Computed values

According to PET-OMat-S (machine-learned potential), lithium aluminum disulfide in R-3m, #166 (remark: without LO-TO splitting) has a highest-frequency Γ mode without LO–TO splitting of 596 1/cm.
At the PET-OMat-S (machine-learned potential) level, Al1 As5 Ga6 N2 in Cm, #8 shows a lowest zone-centre optic mode frequency (negative when imaginary) of 55.90 1/cm.